[r²SCAN+rVV10] NaCu2ZrCl8 [P-1]: effective hole mass along a direction 7° from the a axis = 4.1 m0, hole effective mass at 16° from the b axis = 11 m0, m_h at 15° to the (001) plane normal = 19 m0
[DFT-r2SCAN] Cu2(HF)2(HF2)F2 [C2/c, no. 15]: m_h at 19° to the (001) plane normal = 13 m0
[DFT-r2SCAN] Rb3YF6 [I4/mmm, no. 139]: ab-plane hole mass = 1.3 m0
[r²SCAN+rVV10] Hg3GeTe2F6 [P-3m1, no. 164]: ab-plane hole mass = 1.1 m0, effective mass of holes in the c direction = 5.4 m0